compound; space group; system; theory; result
CuInTe2; I-42d, #122; V_Te defect; hybrid DFT (HSE06); "charge-state transition level (0/1-) referenced to the VBM 0.87 eV; charge-state transition level (0/1-) under the CBM 0.16 eV; charge-state transition level (1-/2-) referenced to the VBM 1.01 eV; charge-state transition level (1-/2-) under the CBM 0.01 eV"
ScPd2Au; P4/mmm, #123; 197Au Mössbauer resonance; DFT (r2SCAN); "ΔE_Q(Au) -1.30 mm/s; principal component of the electric field gradient at the gold site -12.3 ×10²¹ V/m²; asymmetry parameter of the electric field gradient at Au 0.00"